| compound | symmetry | system | functional | hole mobility from full matrix elements [cm²/(V s)] |
|---|---|---|---|---|
| ordered Mg0.25Cd0.75Se | P-43m, no. 215 | - | full matrix elements in PBEsol, on HSE06's bands | 37 |
| zincblende beryllium telluride | - | - | full matrix elements in PBEsol, on HSE06's bands | 520 |
| Rb2GeTeO6 | R3, no. 146 | - | full matrix elements in PBEsol, on HSE06's bands | 0.6 |
| CdSiAsP | Cc, no. 9 | carriers: holes | full matrix elements in PBEsol, on HSE06's bands | 460 |
| Al2CS | I-42d, no. 122 | - | full matrix elements in PBEsol, on HSE06's bands | 56 |
| molybdenum(IV) telluride | R3m, no. 160 | - | full matrix elements in PBEsol, on HSE06's bands | 48 |
| ZnBeO2 | I-42d, no. 122 | - | full matrix elements in PBEsol, on HSE06's bands | 15 |
| CaGeF6 | Fm-3m | - | full matrix elements in PBEsol, on HSE06's bands | 0.5 |
| AgPN2 | I-42d, no. 122 | - | full matrix elements in PBEsol, on HSE06's bands | 51 |
| MgSnP2 | I-42d, no. 122 | carriers: holes | full matrix elements in PBEsol, on HSE06's bands | 140 |